First-principles data

| formula | space group | method | theoretical smallest direct gap [eV] |
|---|---|---|---|
| calcite-type manganous carbonate | - | DFT (PBEsol) | 2.141 |
| NaSb₂NbO₆ | P4mm, tetragonal | DFT-LDA | 0.930 |